* Ga dangling bond (backed by three N) with added Cl near the interface of Al2O3 on Al0.25Ga0.75N(0001), interface 1 (Al2O3 on Ga-polar Al0.25Ga0.75N(0001)), 0.8 Å into the Al0.25Ga0.75N: HSE06 (remark: one site in one model; a metastable level; a lower structure may be missing; this method missed its lab check) transition level above valence band of Al0.25Ga0.75N (+1/0) 0.13 eV
* N vacancy near the interface of a Si3N4 layer on the polar faces of Al0.25Ga0.75N, depth 4.0 Å in a-Si3N4 from interface 2 with the N face (000-1) of Al0.25Ga0.75N, site with 3 Si neighbours: r2SCAN (remark: one site in one model; not converged with the cell's size; the same calculation in HSE06 missed its lab check) transition level above valence band of Al0.25Ga0.75N (+3/+1) 1.41 eV
* (Ga2Al)≡N• dangling bond near the SiO2/polar Al0.25Ga0.75N interfaces, interface 2 (SiO2 on N-polar Al0.25Ga0.75N(000-1)), 1.1 Å into the Al0.25Ga0.75N: TASK (remark: one site in one model; the same calculation in HSE06 failed its lab check on Si and SiC) transition level above valence band of Al0.25Ga0.75N (0/-1) 1.23 eV